Simulation summary

transition-state theory on optB88-vdW//r2SCAN+rVV10 gives the reaction WOCl4 → WOCl3* + Cl* at a full inhibitor layer of (dimethylamino)trimethylsilane (bound by SiMe3(NMe2) → SiC5H14N* + ½ H2; 2.0 per nm²) on bare W(110) (1.48 nm² cell, gas at 10 Pa) (remark: not checked against measurements; from a constrained structure, not a true saddle; may include the layer's own decomposition; with estimated vibrations) a log10 of the reaction probability per collision (400 °C) of 0.0.